Computed values

Calculations on tellurium-doped GaAlAs2 (P-4m2) with [Te_As] = 1.4×10²¹ cm⁻³ (6.25% of that sublattice) (ordered alloy, periodic array of neutral dopants, at the undoped r2SCAN lattice, site symmetry mm2) with DFT-r2SCAN (remark: not checked against measurements) yield a mean Te nearest-neighbour bond length of 2.683 Å, a shortest nearest-neighbour bond length at the tellurium atom of 2.663 Å, a largest first-shell Te–neighbor separation of 2.703 Å, a displacement Δr of Te relative to the host lattice site of 0.01 Å and an average nearest-neighbor distance of the replaced atom in the undoped crystal of 2.457 Å.
With DFT-HSE06, we obtain for interstitial O near the SiO2/4H-SiC interfaces on both polar faces (model 3) (5.6 Å deep on the 4H-SiC side of interface 1, Si-face 4H-SiC(0001)/SiO2, 1 C + 2 Si bonds at q = +2, 4 Si bonds at q = -2) (remark: one site in one model; a metastable level; a charge may be bound only by the small cell; its depth differs with its charge; this method missed its lab check) a Fermi level above the 4H-SiC VBM at which charge states -1 and -2 have equal formation energy of 1.76 eV, a (-1/-2) level below EC of 4H-SiC of 1.37 eV, a -1/-2 CTL referenced to the VBM of amorphous SiO2 of 4.21 eV and an E_CBM(a-SiO2) − ε(-1/-2) of 3.26 eV.
With r²SCAN-D4//ωB97X-D3(BJ), we obtain for the ligand-exchange pathway from IrH(CO)4 + Zn(C2H5)2 to Ir(C2H5)(CO)4 + ZnH(C2H5) in the gas phase (remark: not checked against measurements) a ΔHr(T = 298 K) of 41.3 kJ mol⁻¹.
Calculations on a C atom (bonded to 3 H and C; C-C 1.52 Å) of intact adsorbed ZnEt2 on clean β-Si3N4(10-10) slab (coverage 0.76 × 10¹⁴ cm⁻²) with HSE06 ΔSCF on r²SCAN+rVV10 geometries (remark: not checked against measurements; at best metastable, as a reacted form is lower) yield a C 1s CLS referenced to C bonded to 3 H and C in the free ZnEt2 molecule of -0.40 eV.
With ωB97M-V/C-PCM//B3LYP-D4, we obtain for HF-mediated Si–O bond scission in the SiO2 model cluster Si(OH)3-OSi(OH)3 in water (microsolvated with 1 extra H2O, 1 mol·L⁻¹ etchant, associative (via adduct)) (remark: this method missed its lab check) a ΔG of the reactant complex vs. separated reactants (25 °C) of 18.9 kJ mol⁻¹, a ΔG‡(TS1) vs. separated reactants (Si–F formation + H transfer, 25 °C) of 72.6 kJ mol⁻¹, a ΔG of the first intermediate (adduct) vs. separated reactants at 25 °C of 41.7 kJ mol⁻¹, a free energy of the hydrogen-transfer transition state TS2 with respect to the isolated reactants at 25 °C of 42.2 kJ mol⁻¹, a Gibbs free energy of the second intermediate (adduct) relative to the separated reactants at 25 °C of 23.1 kJ mol⁻¹ and a free energy of the third transition state (2 hydrogen transfers) relative to the isolated reactants at 25 °C of 63.6 kJ mol⁻¹.
Calculations on a suspended (100)-oriented film, 1.22 nm in thickness, of intermetallic PtAl (P213) (thickness: 10 atomic layers, both terminations: Al/Pt, cut 0.92 Å above the next Al/Pt layer, top-face adsorbate: N (ordered, 4.2 atoms/nm²), T: 300 K, current: in-plane <100> axis of higher conductance) with RPBE on rescaled r²SCAN geometries (remark: not checked against measurements) yield a Sharvin conductance per unit width with EF shifted by -0.2 eV of 4.07 G₀/nm, a Sharvin conductance per unit width with EF shifted by -0.1 eV of 3.59 G₀/nm, a Sharvin conductance per unit width with EF shifted by +0.1 eV of 4.54 G₀/nm and a Sharvin conductance per unit width with EF shifted by +0.2 eV of 5.27 G₀/nm.
With rev-vdW-DF2, we obtain for the band of the antisymmetric C-H stretch of CH3 bonded to N (the 3rd highest in wavenumber of 3 such; 2 modes per cell) at the reacting site after the step Ti(NMe2)4 → Ti(NMe2)3* + NMe2* on Ir(111) with no preadsorbed species (1.0 nm² supercell) (remark: the product may have lower forms) a mean length of the bonds involved in the stretch of 1.112 Å.
With optB88-vdW//rev-vdW-DF2, we obtain for the reaction TiI4(g) + Si3H8(g) → TiSi2(s) + SiI4(g) + 4 H2(g) (remark: this method missed its lab check, putting depositions too far uphill) a reaction energy (electronic) of 0.12 eV, a reaction Gibbs energy at 200 °C with all gaseous species at partial pressures of 1 bar of -1.27 eV, a reaction Gibbs energy at 300 °C with all gaseous species at partial pressures of 1 bar of -1.52 eV and a reaction Gibbs energy at 400 °C with all gaseous species at partial pressures of 1 bar of -1.78 eV.